DFT results

Nb-substituted In2O3 (Ia-3, 1.56% of In atoms replaced, dopant density 4.8×10²⁰ cm⁻³), ordered neutral dopants, site CN = 6 (O neighbors), undoped-host lattice (r2SCAN), site sym. 2, w/o SOC | TASK on r²SCAN geometries (remark: not checked against measurements) | mean energy of the second-lowest Nb d level in the conduction band (above the valence band edge): 4.72 eV | bottom of the second-lowest Nb d level in the conduction band (above the valence band edge): 4.49 eV | top of the second-lowest Nb d level in the conduction band (above the valence band edge): 4.92 eV | filling of the second-lowest Nb d level in the conduction band: 0.0 % | share on Nb of the second-lowest Nb d level in the conduction band: 41 %